First-principles data

According to ωB97M-V//r2SCAN+rVV10 with a CCSD(T) cluster correction, the reaction O-GaEt2* + NH3 → O-GaEt(NH2)* + C2H6 (co-reactant's ligand exchange; following O-H* + GaEt3 → O-GaEt2* + C2H6; the grafted Ga is bonded to one O and one OH of the surface) on hydroxylated α-cristobalite SiO₂(101) with 4.9 single silanols per nm² (1.63 nm² slab cell) (remark: r2SCAN+rVV10 missed its lab check on barriers) has an activation barrier (from the adsorbed state) of 1.40 eV, a transition-state energy (relative to the separated reactants) of 0.41 eV and a reverse barrier (from the adsorbed products) of 1.05 eV.
According to HSE06-D3(BJ)//r2SCAN+rVV10, the reaction SiH2Cl2(g) → SiH2Cl* + Cl* (dissociative adsorption) at the two atoms of one dimer (bare Si and bare Si) on Si(001)-(2×1) with spectator H adatoms and a single Ga atom buried directly below the reaction site (2.36 nm² slab cell) (remark: r2SCAN+rVV10 missed its lab check on barriers) has an activation barrier (from the adsorbed state) of 0.49 eV, a transition-state energy (relative to the separated reactants) of -0.05 eV, a reverse barrier of 1.70 eV and an overall barrier (largest rise from any state to a later one) of 0.49 eV.